Calculated properties

compound	space group	case	functional	remark	result
rutile TiO2 with 2 Al for Ti and 1 O vacancy in 8 formula units	-	lowest arrangement found, (110) film clamped to the lattice of RuO2, space group Cm, the ideal rutile cell's axes a ≤ b	r²SCAN+rVV10	not checked against measurements	lattice constant a 4.462 Å; lattice constant b 4.462 Å; lattice constant c 3.106 Å; volume per formula unit 30.91 Å³; largest deviation of a cell angle from 90° 1.6 degrees
dimerized Si(100) (2×1) with a monolayer of H, one on each dimer atom	-	O atom (in C5H9O2; bonded to H and C; donating an H bond to O) of reacted acetylacetone (enol) (turned into C5H9O2 (with H from the slab, on Si)), areal coverage of 0.85 per square nanometer	PBEsol ΔSCF on r²SCAN+rVV10 geometries	other products may be lower	core-level O 1s binding energy (from the vacuum level of the adsorbate-free surface, calibrated to one measured line) 537.33 eV
indium zinc oxide (amorphous, 1 In per 1 Zn)	-	Zn atom (with a share of the trapped electrons; neighbours O at 1.95, 1.97 and 2.01 Å; nearest metal In at 2.65 Å; 4.96 Å from the defect) at interstitial H (charge -1; as a hydroxyl; nearest metals Zn at 2.3 Å, In at 2.5 Å, In at 2.6 Å, In at 2.8 Å and In at 2.8 Å)	LAK on r²SCAN geometries	such values missed their lab check; a learned potential made the glass; metals trap two of the electrons, and in HSE06 such forms are almost never as stable as charge +1; includes a lasting rearrangement of the glass	quadrupole coupling C_Q of ⁶⁷Zn -13.8 MHz; field-gradient asymmetry η 0.78
4H-carborundum	-	calcium-on-silicon substitution, Si_k site, net magnetic moment 1 μB when the charge is -1 and 0 μB when it is -2	HISS	from an extrapolated curve; such barriers missed their lab check, and real ones can be far lower	classical capture barrier from the configuration-coordinate curves (hole capture at charge -2) 1.03 eV
the gas-phase dissociative electron attachment e⁻ + Ru(acac)(cod) → Ru(cod) + acac⁻	-	acac: acetylacetonato, cod: 1,5-cyclooctadiene	r²SCAN-D4//ωB97X-D3(BJ)	not checked against measurements	thermochemical threshold energy at 0 K 1.61 eV
manganese at the Σ3 (111) coherent twin boundary with a [1-10] tilt axis in fcc rhodium	-	occupying Rh lattice sites, 3.2 solutes per nm²	PBEsol + Landauer transport	the same calculation in r2SCAN missed its lab check on pure metals' clean boundaries; what a magnetic solute adds depends strongly on the functional; may not be converged	specific resistance of one spin channel alone (spin up) 0.259 fΩ m²; specific resistance of one spin channel alone (spin down) 0.491 fΩ m²
product complex of the gas-phase ligand exchange WOCl4 + Al(N(CH3)2)3 → WO(N(CH3)2)Cl3 + Al(N(CH3)2)2Cl	-	2S+1 = 1	ωB97X-D3(BJ)	-	Al-Cl distance (bond that the reaction forms) 2.23 Å; Al-Cl Mayer bond order (bond that the reaction forms) 0.75
aqueous cleavage of the Ge-N bond of Ge(OH)3-NHGeH3 (a cluster model of germanium oxynitride) by acid hydrolysis with H3O⁺	-	microsolvated by 3 extra waters, 1 mol/L etchant, associative route	PBE0-D3(BJ)/SMD//B3LYP-D4	this method missed its lab check	Gibbs energy of the reactant complex relative to the separated reactants (25 °C) -14.9 kJ/mol; Gibbs energy of the first transition state relative to the separated reactants (Ge-O forms, 25 °C) 4.1 kJ/mol; Gibbs energy of the first intermediate relative to the separated reactants (adduct, 25 °C) -8.9 kJ/mol; Gibbs energy of the second intermediate relative to the separated reactants (adduct, 25 °C) 5.9 kJ/mol; Gibbs energy of the third transition state relative to the separated reactants (Ge-N breaks and 2 H transfers, 25 °C) 28.6 kJ/mol; Gibbs energy of the product complex relative to the separated reactants (25 °C) -43.6 kJ/mol
4-atom Rh nanocluster on the (101) face of α-cristobalite SiO2 carrying 2.4 Me3SiO groups/nm² and 2.4 OH groups/nm²	-	lowest-energy isomer identified, without surface reaction	rev-vdW-DF2	the same calculation in r2SCAN+rVV10 missed its lab check; an atom lies within the surface; may include a change of the surface itself; rests on an intact structure that is metastable against reacting with the surface	binding energy per atom against isolated adatoms (positive if bound) 1.37 eV; energy to detach one atom as an isolated adatom 2.54 eV
HF adsorbed on the Si-terminated TaSi2(10-12) surface	-	-	optB88-vdW//rev-vdW-DF2	the same calculation in rev-vdW-DF2 missed its lab check	adsorption energy (negative if bound) -0.24 eV
InGaZnO4 in the amorphous state	-	O atom (bonded to 2 Ga and 1 Zn; 3.92 Å from the defect) at interstitial H (charge +1; as a hydroxyl; nearest metals Ga at 2.3 Å, Zn at 2.5 Å, Zn at 2.5 Å, In at 2.6 Å and Zn at 2.7 Å)	LAK on r²SCAN geometries	such values missed their lab check; a learned potential made the glass	quadrupole coupling C_Q of ¹⁷O 5.55 MHz
Mg atom inserted into amorphous MgSiO3	-	defect charge +2, EF at mid-gap, mean over cells (lowest-energy site in each)	r²SCAN+rVV10 on r²SCAN geometries	not checked against measurements; a learned potential made the glass; the glass settled further in some cells	solution energy (against bulk Mg) -2.50 eV; solution energy (against a free Mg atom) -4.32 eV
gaseous AlBr2	-	name: aluminium dibromide	binary-encounter-Bethe (BEB) theory on Hartree-Fock orbitals with an ωB97M-V threshold	not checked against measurements	total electron-impact ionization cross section at 70 eV 10.9 Å²; total electron-impact ionization cross section at 100 eV 10.0 Å²; total electron-impact ionization cross section at 200 eV 7.37 Å²; total electron-impact ionization cross section at 500 eV 4.06 Å²; total electron-impact ionization cross section at 1000 eV 2.40 Å²
amorphous InGaZnO_x (In/Ga/Zn molar ratio 4/2/3)	-	Zn atom (bonded to 5 O; 2.29 Å from the defect) at an O vacancy holding one H (charge -1; as H on metal; the missing O was bonded to 2 In and 2 Zn; nearest metals In at 2.1 Å, Zn at 2.2 Å, Zn at 2.3 Å, In at 2.4 Å and In at 2.8 Å)	r2SCAN	not checked against measurements; a learned potential made the glass; it may ionize in a larger cell; metals trap two of the electrons, and in HSE06 such forms are almost never as stable as charge +1; without the cell's charged background, about 0.2 eV higher per unit of positive charge; with the core hole its sign may differ	initial-state Zn 1s binding-energy shift (relative to its element's mean in the defect-free film) 0.07 eV; initial-state Zn 1s binding-energy shift (relative to the same atom without the defect) 0.29 eV
reaction Ru(MeCp)2(g) + 12 O2(g) → Ru(s) + 12 CO2(g) + 7 H2(g)	-	-	ωB97M(2) with measured sublimation enthalpies	the same calculation in ωB97M-V missed its lab check	reaction enthalpy at 298 K -49.21 eV
amorphous Al2O3 slab terminated by 7.2 F per nm²	-	reaction Ru(tmm)(CO)3 → Ru(tmm)(CO)2* + CO (Ru(tmm)(CO)3 = tricarbonyl(trimethylenemethane)ruthenium), 1.11 nm² surface unit cell, gas-phase pressure of 10 Pa	transition-state theory on rev-vdW-DF2//r²SCAN+rVV10	this method missed its lab check on sticking probabilities; one patch of a glass that a learned potential made; the slab has a lower form	log10 of the net rate per site in s⁻¹, ignoring competing reactions (150 °C) -9.9; log10 of the net rate per site in s⁻¹, ignoring competing reactions (250 °C) -8.2; log10 of the net rate per site in s⁻¹, ignoring competing reactions (350 °C) -7.0; log10 of the net rate per site in s⁻¹, ignoring competing reactions (450 °C) -6.1
β-trisilicon tetranitride	-	platinum at an interstitial site, charge -1, spin 1/2, about C3h symmetry, nucleus: Si with 4 N at 1.73 to 1.74 Å, 6.06 Å from the atom with the most spin, mean of 6 alike	HSE06	this charge is never the stable one; the isotropic part lacks core polarization	isotropic ²⁹Si hyperfine coupling a -1.36 MHz; axial ²⁹Si hyperfine coupling b (A∥ = a + 2b) -0.05 MHz
GaSe monolayer, free-standing, with one top-side Se point vacancy and one Au atom	-	-	r²SCAN+rVV10	this method missed its lab check; the highest hop lies on one face, not in the crossing	energy relative to the free atom (at the transition state for passing through) -0.72 eV; energy relative to bulk Au (at the transition state for passing through) 3.10 eV; energy relative to an adatom on the pristine sheet (at the transition state for passing through) 0.20 eV
HfO2/SiO2 on Si(001)	-	added Cl atom (bonded to 1 Si at 2.08 Å; 0.4 Å into the amorphous SiO2 from the Si/SiO2 interface at the channel's upper face) at a Si dangling bond (backed by two Si and one O) with added Cl (charge 0; 0.2 Å into the Si from the Si/SiO2 interface at the channel's upper face) in a stack	HSE06 ΔSCF	atoms' shifts narrowly missed their lab check; one small model of the interface	core-level Cl 2p3/2 binding energy (from the valence band maximum of Si, calibrated to one measured line) 198.45 eV
dipalladium silicide	P-62m	freestanding 0.65 nm (11-20) film, asymmetric slab of 10 atomic layers, Pd-terminated top surface cut 0.44 Å above the next Pd plane, T = 300 K, transport along [0001]	PBEsol + non-self-consistent spin-orbit coupling on rescaled r²SCAN geometries	not checked against measurements	ballistic conductance per width (Fermi level shifted by -0.2 eV) 5.19 G₀/nm; ballistic conductance per width (Fermi level shifted by -0.1 eV) 5.26 G₀/nm; ballistic conductance per width (Fermi level shifted by +0.1 eV) 4.12 G₀/nm; ballistic conductance per width (Fermi level shifted by +0.2 eV) 3.66 G₀/nm
ordinary near-interface As–As bond in Al2O3/In0.5Ga0.5As(001) (As-terminated substrate)	-	1.2 Å into the In0.5Ga0.5As from interface 1, the upper As-terminated (001) face of In0.5Ga0.5As against Al2O3, total charge 0, reaction: among the atoms of As-As + H2, a step that breaks As-As and H-H and forms As-H and As-H	r²SCAN + transition-state theory with a kT/h prefactor	one path at one site in one model; a more direct path may be much lower; not checked against measurements	log10 of the zero-point-corrected forward rate per second (at 125 °C) 0.9; log10 of the zero-point-corrected forward rate per second (at 400 °C) 6.1; log10 of the zero-point-corrected reverse rate per second (at 125 °C) 5.7; log10 of the zero-point-corrected reverse rate per second (at 400 °C) 8.9
the gas-phase reaction [Ga(OtBu)]2 → 2 Ga(OtBu)	-	-	ωB97M(2)//PBE0-D3(BJ)	not checked against measurements	dissociation enthalpy at 298 K 114.8 kJ/mol
α-Ga2O3	R-3c	In on Ga's site, neutral	PBEsol	-	on-site force constant of In (softest direction) 16.4 eV/Å²; on-site force constant of In (intermediate direction) 23.2 eV/Å²; on-site force constant of In (stiffest direction) 23.2 eV/Å²
gas-phase dissociation ZnEtBr⁻ → ZnBr + C2H5⁻	-	-	ωB97M-V//ωB97X-D3(BJ)	not checked against measurements	dissociation energy at 0 K 3.43 eV
MgAg2Cd	Fm-3m	r²SCAN geometry	r²SCAN + Boltzmann transport with a constant mean free path	not checked against measurements	transverse orbital magnetoresistance Δρ/ρ (averaged over three axes, with field times mean free path at 100 T nm) 0.79 %; transverse orbital magnetoresistance Δρ/ρ (averaged over three axes, with field times mean free path at 1000 T nm) 23 %; longitudinal orbital magnetoresistance Δρ/ρ (averaged over three axes, with field times mean free path at 100 T nm) 0.31 %; longitudinal orbital magnetoresistance Δρ/ρ (averaged over three axes, with field times mean free path at 1000 T nm) 11 %
single NbOBr2 sheet adopting the NbOI2 crystal structure	-	at -2% strain along the halogen-bridged axis with the other axis held, relaxed from a polar start	HSE06 on r²SCAN+rVV10 geometries	not checked against measurements	computed band gap 1.88 eV
neutral Cu atom interacting with a neutral W atom in vacuum	-	lowest state identified, atoms colliding head-on, vs. initial relative kinetic energy	scalar-relativistic LDA	not checked against measurements; lacks spin-orbit coupling, which matters here	distance of closest approach (at 1 eV) 1.749 Å; distance of closest approach (at 3 eV) 1.670 Å; distance of closest approach (at 10 eV) 1.510 Å; distance of closest approach (at 30 eV) 1.310 Å; distance of closest approach (at 100 eV) 1.073 Å
GeH(GeH3)(OH)–H + HF reaction in water (Ge–H cleavage, germanium cluster model)	-	direct mechanism with no adduct intermediate, 3 additional explicit waters, etchant concentration 1 mol/L	ωB97M-V/SMD//B3LYP-D4	this method missed its lab check; ωB97M-V's barriers for Ge and SiGe are far above those from measured etch rates	Gibbs energy barrier at 25 °C (largest rise from the reactants or any minimum reached first) 124.6 kJ/mol; log10 of the Eyring rate per bond in s⁻¹ (25 °C, 1 mol/L of etchant) -9.0; log10 of the second-order Eyring rate constant per bond in L mol⁻¹ s⁻¹ (25 °C, dilute limit) -9.0
an isolated pair of neutral Mg and Ni atoms	-	lowest electronic state found, relative to the separate atoms	scalar-relativistic LDA	not checked against measurements	interaction energy (0.45 Å apart) 896.9 eV; interaction energy (0.5 Å apart) 657.3 eV; interaction energy (0.6 Å apart) 376.0 eV; interaction energy (0.7 Å apart) 227.8 eV; interaction energy (0.8 Å apart) 138.3 eV; interaction energy (0.9 Å apart) 82.46 eV
O_i in a-In-Ga-Zn-O (In:Ga:Zn = 2:3:1)	-	site forming a peroxide in charge state 0, one O bonded to Ga (1.97 Å) and two In (2.33 and 2.58 Å), the other to two In (2.29 and 2.43 Å)	r2SCAN	a learned potential made the glass; not checked against measurements, and a related check on crystals missed; a single hole may be bound too weakly; one site in one model	effective correlation energy U -0.34 eV
bilayer of WSSe (S-W-Se from the bottom) on MoSSe (S-Mo-Se from the bottom) in AbA BcB stacking	-	sites labeled bottom to top, uppercase for anions and lowercase for cations, strained to the same lattice parameter	r²SCAN+rVV10	not checked against measurements	interlayer spacing between the facing atomic planes 3.182 Å; electrostatic potential step (vacuum above minus below) 1360.4 mV; interlayer shear mode of rigid layers 17.4 cm-1; interlayer breathing mode of rigid layers 29.3 cm-1; electron transfer from the lower layer to the upper 3.10 ×10¹² cm⁻²
amorphous InGaZnO_x (In/Ga/Zn molar ratio 2/1/1)	-	O atom (bonded to 3 In and 1 Zn; 3.72 Å from the defect) at interstitial H (charge +1; as a hydroxyl; nearest metals Zn at 2.6 Å, In at 2.6 Å, In at 2.6 Å, Zn at 3.0 Å and Ga at 3.0 Å)	HSE06 on r²SCAN geometries	such values missed their lab check; a learned potential made the glass	quadrupole coupling C_Q of ¹⁷O 1.76 MHz